{"formula": "WF6 on AlN(10-10) where each outermost Al holds one NH2 and each outermost N holds one H", "case": "adsorbed as the whole molecule, 1.08 per square nanometre", "xc": "r²SCAN+rVV10", "remark": "at best metastable, as a reacted form is lower in r2SCAN+rVV10; a bond of the surface opens", "shortest W_ads–N_surf bond distance [Å]": 1.95, "length of the shortest N-H···F H-bond, measured from the surface H atom to the acceptor [Å]": 1.79, "largest Δd(W-F) on adsorption [Å]": 0.180}